Calculated properties

formula & space group & system & theory & remark & result \\
\hline
PtSb₂ & I4/mmm & - & DFT (PBE) & - & density of states within about 0.2 eV of the Fermi level 0.434 states/eV per atom; mean Fermi velocity 7.477 10⁵ m/s \\
LaSbTe & P4/nmm & - & DFT (PBE) & doubtful & density of states within about 0.2 eV of the Fermi level 0.220 states/eV per atom \\
RuTiS₄ & Cmmm & - & PW91 & - & density of states within about 0.2 eV of the Fermi level 0.615 states/eV per atom \\
rock-salt HgS & Fm-3m & - & r2SCAN meta-GGA & - & density of states within about 0.2 eV of the Fermi level 0.439 states/eV per atom; mean Fermi velocity 5.202 10⁵ m/s; energy relative to the P63mc (form 1) structure 148.0 meV/atom \\
zinc-blende SnGe & - & [110], [001] shear strain component = +1.5% & PBE+SOC & - & density of states within about 0.2 eV of the Fermi level 0.059 states/eV per atom \\
EuS & Fm-3m & - & DFT-LDA & doubtful & density of states within about 0.2 eV of the Fermi level 0.836 states/eV per atom; spin polarisation near the Fermi level 80.94 % \\
NiAs-type MoN & P63/mmc & +1% biaxial strain in the (0001) plane, other dimensions held & r2SCAN meta-GGA & - & density of states within about 0.2 eV of the Fermi level 0.447 states/eV per atom; mean Fermi velocity 7.196 10⁵ m/s \\
PdZnAl₄ & I422 & - & AM05 & - & density of states within about 0.2 eV of the Fermi level 0.361 states/eV per atom \\